## amorphous phase of SiO2, one HF molecule, diffusion bottleneck of a single cell, in an Si9O9 ring, centered 2.19 Å from the closest atom of the guest-free glass, closest contact d(H–O) = 1.76 Å
r2SCAN on r2SCAN+rVV10 geometries results
remark: not checked against measurements; a learned potential made the glass
ETS − E_gas for permeation (TS: highest point of the easiest path through the glass, gas: free-gas reference state): 0.21 eV
diffusion energy barrier ΔE_diff (top of the easiest pathway through the glass, with the lowest-energy site as zero): 0.59 eV